Calculated properties

Q: What does r2SCAN+rVV10 give for Ta(NMe2)5 adsorbed on hydroxylated monoclinic HfO2(001), with 7.6 bridging OH per nm² (coverage 0.95 per nm², intact)?
A: The shortest bond length between an H atom of the adsorbate and an Hf atom of the surface is 2.57 Å, the largest Δr(Ta–N) upon adsorption is 0.029 Å and the largest Δr(C–H) upon adsorption is 0.013 Å.